1. wolfram (Pm-3n), -1.2% (110) biaxial strain: GFN1-xTB (tight binding) (remark: without LO-TO splitting) highest zone-center phonon 415 cm-1
2. RbGeSbBr6 (P312), +2% uniaxial strain along [0001], other dimensions held: PBEsol (remark: without LO-TO splitting) highest zone-center phonon 190 cm-1
3. calcium indium oxide (Fd-3m), biaxially strained by -3.6% in the (001) plane, cell otherwise fixed: SevenNet-0 (machine-learned potential) (remark: without LO-TO splitting) highest zone-center phonon 597 cm-1
4. BaSrNiGa (R3m), pressure: 2 GPa: HSE03 (remark: without LO-TO splitting) highest zone-center phonon 188 cm-1
5. niobium hemicarbide (P-3m1): SevenNet-0 (machine-learned potential) (remark: without LO-TO splitting) highest zone-center phonon 535 cm-1
6. ordered Hf0.5Ti0.5Au (P4mm), pressure: 5 GPa: PBEsol (remark: without LO-TO splitting) highest zone-center phonon 267 cm-1
7. B82-Zr2Al (P63/mmc): PET-MAD-S 1.6 (machine-learned potential) (remark: without LO-TO splitting) highest zone-center phonon 291 cm-1
8. Ag2ZnO2 (Ibam): SevenNet-0 (machine-learned potential) (remark: without LO-TO splitting) highest zone-center phonon 588 cm-1